Task: estimate the r2SCAN result for CaAgAu (Imm2, orthorhombic).
Answer: interband ε2 (3 eV) 4.7 and interband ε2 (5 eV) 4.6

Q: What does r²SCAN+rVV10 give for Tl2MgSnSe4 (I-42m, tetragonal)?
A: The elastic constant (C11) is 49.6 GPa, the elastic constant (C12) is 18.3 GPa, the elastic constant (C13) is 17.8 GPa, the elastic constant (C33) is 80.9 GPa, the elastic constant (C44) is 13.8 GPa and the elastic constant (C66) is 12.4 GPa.

Task: estimate the r2SCAN result for Sm2Zn(SO4)2(TeO3)2 (P-1).
Answer: shear modulus 26.1 GPa, Young's modulus 66.1 GPa, Poisson ratio 0.26, density 5.10 g/cm³, hydrostatic bulk modulus 40.0 GPa and universal anisotropy index 2.5

Q: What does r²SCAN+rVV10 shifted to the HSE06 gap give for Cs2Rb2CdP2 (R-3m, rhombohedral)?
A: The refractive index at long wavelengths is 2.27, the electronic permittivity is 5.16, the refractive index at 589 nm is 2.73, the birefringence at long wavelengths is 0.369, the birefringence at 589 nm is 0.661 and the onset of direct absorption at 1 per μm is 2.26 eV.

Task: estimate the r2SCAN result for Sc3Ni8Cu (R3m, rhombohedral).
Answer: mean Bader charge (Sc) 1.55 e, mean Bader charge (Ni) -0.56 e and mean Bader charge (Cu) -0.17 e

Task: estimate the r2SCAN result for CoIrZn6 (Pmm2, orthorhombic).
Answer: states at Fermi level with spin-orbit coupling 0.37 per eV per atom and cohesive energy with spin-orbit coupling 2.60 eV/atom

Q: What does r²SCAN+rVV10 give for CdInGaTeSe3 (P1, triclinic)?
A: The mean Bader basin volume (Cd) is 22.5 Å³, the mean Bader basin volume (In) is 21.9 Å³, the mean Bader basin volume (Ga) is 15.5 Å³, the mean Bader basin volume (Te) is 40.6 Å³ and the mean Bader basin volume (Se) is 34.3 Å³.

Task: estimate the r2SCAN result for La2Fe3Al9 (C2/c, monoclinic).
Answer: states at the Fermi level per eV per atom of its element (La 5d) 0.45, states at the Fermi level per eV per atom of its element (La 4f) 0.083, states at the Fermi level per eV per atom of its element (Fe 3d) 1.09 and states at the Fermi level per eV per atom of its element (Al 3p) 0.19